Q: What does DFT (LDA) give for Co<sub>3</sub>Ti<sub>2</sub>Y in P4/mmm, No. 123 (remark: doubtful)?
A: The density of electronic states g(E) within roughly 0.2 eV on either side of the Fermi level is 0.930 states/eV per atom.

Task: estimate the AM05 result for Pb<sub>2</sub>BaTe<sub>3</sub> in P-3m1, No. 164 (-1% biaxial strain in the (0001) plane).
Answer: conduction-band effective mass 0.18 m₀